Computed values

C10H12Cl2N2Si [C2/c]
functional: r2SCAN+rVV10
electron density of states mass: 16 m_e
effective density of conduction states at 300 K: 1.6e+21 per cm³
distance to the next conduction band: 0.00 eV
hole mass: 22 m_e
hole density of states mass: 19 m_e
effective density of valence states at 300 K: 2e+21 per cm³

rhombohedral Tl2Mg(CO3)2 [R-3]
functional: r2SCAN+rVV10
electron density of states mass: 3.2 m_e
effective density of conduction states at 300 K: 1.4e+20 per cm³
distance to the next conduction band: 1.49 eV
hole mass: 3.7 m_e
hole density of states mass: 4.9 m_e
effective density of valence states at 300 K: 2.7e+20 per cm³

post-aragonite SrCO3
functional: r²SCAN
electron density of states mass: 9.5 m_e
effective density of conduction states at 300 K: 7.3e+20 per cm³
distance to the next conduction band: 0.00 eV
hole mass: 1.8 m_e
hole density of states mass: 2.7 m_e
effective density of valence states at 300 K: 1.1e+20 per cm³

cubic bismuth ruthenium oxide (Bi2Ru2O7) [Fd-3m]
functional: HSE06
electron density of states mass: 1.8 m_e
effective density of conduction states at 300 K: 5.9e+19 per cm³
hole mass: 1.5 m_e
hole density of states mass: 2.8 m_e
effective density of valence states at 300 K: 1.2e+20 per cm³

tetragonal radium rhenium oxide (RaReO4) [I4_1/a]
functional: r²SCAN
electron density of states mass: 6.1 m_e
effective density of conduction states at 300 K: 3.8e+20 per cm³
distance to the next conduction band of its spin: 0.02 eV
hole mass: 19 m_e
hole density of states mass: 18 m_e
effective density of valence states at 300 K: 1.8e+21 per cm³

GdScO3 [R-3]
functional: r²SCAN
electron density of states mass: 11 m_e
effective density of conduction states at 300 K: 9.2e+20 per cm³
distance to the next conduction band of its spin: 0.03 eV
hole mass: 3.1 m_e
hole density of states mass: 9.9 m_e
effective density of valence states at 300 K: 7.8e+20 per cm³

rhombohedral TlPb4Sb3O13 [R3m]
functional: r²SCAN
electron density of states mass: 0.33 m_e
effective density of conduction states at 300 K: 4.7e+18 per cm³
distance to the next conduction band: 1.01 eV
hole mass: 8.4 m_e
hole density of states mass: 17 m_e
effective density of valence states at 300 K: 1.7e+21 per cm³

monoclinic Na3GdI2Br4 [C2]
functional: r2SCAN+rVV10
electron density of states mass: 30 m_e
effective density of conduction states at 300 K: 4.1e+21 per cm³
distance to the next conduction band of its spin: 0.04 eV
distance to the conduction bottom of the other spin: 0.90 eV
hole mass: 1.3 m_e
hole density of states mass: 2.7 m_e

monoclinic Fe2O(PO4) [C2/c]
functional: r2SCAN+U
electron density of states mass: 2.5 m_e
effective density of conduction states at 300 K: 9.8e+19 per cm³
distance to the next conduction band of its spin: 0.91 eV
hole mass: 1.5 m_e
hole density of states mass: 4.3 m_e
effective density of valence states at 300 K: 2.2e+20 per cm³

monoclinic rubidium neptunium sulfide (Rb3NpS4) [P2/c]
functional: r2SCAN+rVV10
electron density of states mass: 3.8 m_e
effective density of conduction states at 300 K: 1.8e+20 per cm³
distance to the next conduction band of its spin: 0.15 eV
hole mass: 8.3 m_e
hole density of states mass: 10 m_e
effective density of valence states at 300 K: 8.2e+20 per cm³

Rb2Co2PdS4 [C2/m]
functional: r²SCAN
electron density of states mass: 3.2 m_e
effective density of conduction states at 300 K: 1.4e+20 per cm³
distance to the next conduction band of its spin: 0.02 eV
hole mass: 15 m_e
hole density of states mass: 12 m_e
effective density of valence states at 300 K: 1.1e+21 per cm³

monoclinic cesium cerium tin selenide (Cs2Ce2SnSe6) [C2/m]
functional: r2SCAN+rVV10
electron density of states mass: 26 m_e
effective density of conduction states at 300 K: 3.4e+21 per cm³
distance to the next conduction band: 0.00 eV
hole mass: 5.4 m_e
hole density of states mass: 7.8 m_e
effective density of valence states at 300 K: 5.5e+20 per cm³